Computed values

crystal & space group & system & method & result \\
\hline
Co$_{2}$IrPd$_{2}$Si$_{5}$ & P4mm & 6 GPa & DFT (r2SCAN) & electronic DOS in a window of about ±0.2 eV centered on the Fermi energy 0.501 states/eV per atom \\
Mg3PAs & Cmme & -2.4% uniaxial strain along [001] & revPBE & computed minimum direct band gap 0.770 eV \\